Simulation summary

rock-salt TiN in Fm-3m, cubic by r²SCAN+rVV10 => density of states within about 0.2 eV of the Fermi level 0.409 states/eV per atom, mean Fermi velocity 7.271 10⁵ m/s
zinc-blende Si0.5Ge0.5 in F-43m, cubic, +3.6% shear strain between [110] and [001] by r2SCAN => lowest optical phonon at the zone centre (negative if imaginary) 407.5 cm⁻¹, mean electronic relative permittivity 13.04